Computed values

Q: What does DFT (PBEsol) give for AgNb2Te4 [C2/m]?
A: The E_f is -0.37 eV atom⁻¹.

Task: estimate the r2SCAN meta-GGA result for Cu3AsSeS3(010) surface [Cm].
Answer: surface energy per unit area 0.34 J m-2

Task: estimate the DFT (PBEsol) result for a single lithium impurity atom in V5SiC2 [I4/mcm].
Answer: solution enthalpy ΔH_sol of lithium 1.55 eV, solution energy of Li at the solubility limit 1.55 eV and ΔV per Li atom -1.5 Å3

Experiment gives SiC (6H, P63mc) a hole mass of 1 m_e (single overall value).
Q: What does r2SCAN, averaged at 300 K, over all directions give for wurtzite silicon carbide?
A: The mean hole effective mass m_h* is 1.20 m_0.

Task: estimate the r2SCAN+rVV10 result for Mg5SeS4 [R-3m].
Answer: net spin moment 0.00 μ_B/atom

Task: estimate the r2SCAN+U result for copper metaborate CuB2O4.
Answer: bulk modulus K 190 GPa

Task: estimate the HSE06 hybrid DFT result for the copper rhodium tin sulfide CuRhSnS4 [Imma].
Answer: lowest antisite pair formation energy -0.06 eV

Task: estimate the DFT (PBEsol) result for the (01-15) surface of Sc8Ti9RhB36 [R-3m].
Answer: surface energy per unit area 3.36 J m-2

Task: estimate the r2SCAN+rVV10 result for Ge3Se4(210) surface [P212121].
Answer: surface energy per unit area 0.25 J m-2

Task: estimate the r2SCAN meta-GGA result for the hafnium zirconium carbide Hf3ZrC4 [Pm-3m].
Answer: V/N 12.6 Å^3/atom

Task: estimate the r2SCAN meta-GGA result for L21 Fe2TiAl.
Answer: E_f -0.26 eV atom⁻¹

Q: What does r2SCAN+rVV10 give for Zn5SeS4(11-20) surface [R3m]?
A: The ionization potential (IP) is 6.17 eV.